Computed values

Calculations on HfSnSi₄CGe₅ (space group R3) with mTASK yield a calculated band gap of 0.0 eV.
Calculations on Mo5Fe3Ni2 (space group Cm) (at 10 GPa) with r²SCAN yield a calculated band gap of 0.0 eV.